Formula  Case  Method  Remark  Average adsorption energy per H atom with respect to ½ H<sub>2</sub>(g), negative for exothermic adsorption [eV]
layer of H adatoms on Si/Ti-terminated Ti<sub>5</sub>Si<sub>3</sub>(0001)  10.4 hydrogen atoms per square nanometer  rev-vdW-DF2  this method missed its lab check on pure metals  -0.38